Calculated properties

Q: What does r2SCAN+rVV10 give for a ZrS2 monolayer capped by HfSSe (Se-Hf-S from the bottom), with the cap layer shifted 5/6 of the long in-plane cell diagonal from AbC CbA stacking (strain-matched to a common lattice, stacking letters run upward with anion sites capitalized, AbC AcB falls at 1/3) (remark: not checked against measurements)?
A: The energy referenced to the AbC AcB stacking order is 40.87 meV per unit cell, the spacing of the atomic planes bounding the van der Waals gap is 3.426 Å and the potential step (top vacuum minus bottom vacuum) is 80.4 mV.